First-principles data

CoPt3Al4 (space group Im-3m) / r²SCAN / theoretical band gap Eg 0.00 eV
orthorhombic Ba4Mg2Cd2SbAs3F4 (space group Cmm2, No. 35) / r²SCAN / ΔE vs. competing phases 7 meV/atom
Os4ZnGa6Si (space group P2), (001) surface / r²SCAN / γ_surf 2.05 J/m²
MgPH (space group C2), carriers: holes / HSE06 with spin-orbit coupling where it matters, averaged at 300 K, over all directions / ⟨mh*⟩ (HSE06) 1.01 m_e
trigonal Ba10(O2)(PO4)6 (space group P-3, No. 147) / r²SCAN / average volume per atom 16.4 Å^3/atom
orthorhombic lanthanum titanium niobium oxide LaTiNbO6 (space group P212121, No. 19) / r²SCAN / rigidity modulus 77 GPa / Young's modulus 201 GPa
orthorhombic silver sulfide Ag2S3 (space group Fdd2, No. 43) / HSE06 / theoretical band gap Eg 1.71 eV
monoclinic BiSb4Te2 (space group C2/m, No. 12) / r2SCAN+D4 / B0 39 GPa
PtTi11O24 (space group Cm) / r²SCAN / net spin moment 0.00 μB per atom
Cs8As2Se9 (space group P-1) / HSE06+D3 / formation energy from the elements -1.03 eV per atom
scheelite-type HfSiO4 (space group I41/a) / PBE0 / net spin moment 0.00 μB per atom
trigonal barium ruthenium tantalum oxide Ba8RuTa15O48 (space group P312, No. 149) / PBE0 / theoretical band gap Eg 3.98 eV
HfNbC2 (space group P63/mmc) / r²SCAN / crystallographic density Dx 10.38 g/cm3 / ΔE vs. competing phases 56 meV/atom / E_coh 7.83 eV per atom / density of states at the Fermi level 0.57 per eV per atom
orthorhombic LaZr4SbN2 (space group Cmcm, No. 63), helium at an interstitial site (He_i) / r²SCAN / He–host binding energy for a single guest atom -1.03 eV / ΔV_rel(He_i) 4.1 Å3 / net cell magnetic moment change ΔM for one added He atom 0.00 μB
GaCrO3 (space group R3c) / HSE06 / net spin moment 0.60 μB per atom
HfTa2Fe2CuInSb2 (space group Imm2), (112) surface, no spin / r²SCAN (remark: may be polar) / γ_surf 1.99 J/m²
tetragonal chromium ruthenium cadmium germanide Cr3Ru2CdGe (space group P4/nmm, No. 129) / r²SCAN / formation energy from the elements 0.04 eV per atom
(100) monoclinic strontium yttrium protactinium oxide Sr2YPaO6 surface (space group P21/c, No. 14) / r²SCAN / γ_surf 1.20 J/m²
Mn2FeRh4Sb (space group P4/mmm) / r²SCAN / theoretical band gap Eg 0.00 eV
tetragonal potassium barium iridium oxide K2BaIrO4 (space group I-4m2, No. 119) / r²SCAN / net spin moment 0.00 μB per atom
cubic LiSiB (space group F-43m, No. 216) / r²SCAN / average volume per atom 10.4 Å^3/atom
tetragonal Zr2O2SeS (space group P4/nmm, No. 129) / r2SCAN+rVV10 / average volume per atom 15.3 Å^3/atom
trigonal chromium zirconium telluride Cr2ZrTe4 (space group P-3m1, No. 164) / r2SCAN+rVV10 / highest magnetic moment on any atom 3.30 μB / magnetisation μ0M 0.42 T / abs((N_↑ − N_↓)/(N_↑ + N_↓)) at EF 31 % / magnetic energy difference ΔE = E_other − EFM (lowest-energy other order) 6 meV per magnetic atom
(40-1) monoclinic Cd4(NO3)F7 surface (space group Cm, No. 8) / HSE06, as a correction to r2SCAN+rVV10 (remark: a learned potential puts a cut that couldn't be used 0.30 J/m² lower) / HSE06-calculated ionization energy (IE) 8.50 eV / EA (HSE06, most stable surface) 4.16 eV